First-principles data

Crystal, Space group, Functional, Result, experimental value
LiAlSi2O6, No. 122, r2SCAN+D4, ρ 2.58 g cm⁻³; energy relative to the most stable decomposition products 61 meV atom⁻¹, "LiAlSi2O6 (spodumene, C2/c): density = 3.13 g/cm³"
FeF4, Cmmm, DFT (r2SCAN), ρ 3.35 g cm⁻³; energy relative to the most stable decomposition products 62 meV atom⁻¹; cohesive energy 3.77 eV atom⁻¹, -
Ni3Fe3O8, No. 44, DFT (r2SCAN), ρ 5.53 g cm⁻³; energy relative to the most stable decomposition products 40 meV atom⁻¹; cohesive energy 5.05 eV atom⁻¹, -
ScRu2C2, No. 164, DFT (r2SCAN), ρ 7.53 g cm⁻³; energy relative to the most stable decomposition products 61 meV atom⁻¹; cohesive energy 6.62 eV atom⁻¹; electronic DOS g(EF) 0.57 per eV per atom, -
Na2V2OS2, No. 139, r2SCAN+rVV10, ρ 3.36 g cm⁻³; energy relative to the most stable decomposition products 24 meV atom⁻¹; cohesive energy 4.58 eV atom⁻¹, -
AcB6, No. 221, DFT (r2SCAN), ρ 6.53 g cm⁻³; energy relative to the most stable decomposition products -264 meV atom⁻¹; cohesive energy 6.42 eV atom⁻¹; electronic DOS g(EF) 0.10 per eV per atom, -
Ca3AuRuO6, No. 167, DFT (r2SCAN), ρ 6.06 g cm⁻³; cohesive energy 5.06 eV atom⁻¹, -
WRe5B2, Amm2, DFT (r2SCAN), ρ 18.96 g cm⁻³; energy relative to the most stable decomposition products 6 meV atom⁻¹; cohesive energy 7.49 eV atom⁻¹; electronic DOS g(EF) 0.53 per eV per atom, -